Computed values

* NbPt (P4/mmm): DFT-HSE06 bulk modulus K 256 GPa
* Zr2Co2Ag (C2/m): DFT-HSE06 (remark: doubtful: it relaxed to a cell whose proportions differ from the given one's by over 8%) volume per atom 17.6 Å3/atom
* RbLi2YCl6 (R-3), sheared by +5.4% between the [0001] and [1-100] axes: DFT-PBEsol lowest q = 0 optical phonon frequency ν$_{opt}$ (minus sign if imaginary) 37.02 1/cm
* In$_{3}$Sn (I4/mmm): BEEF-vdW E$_{f}$ 0.01 eV atom⁻¹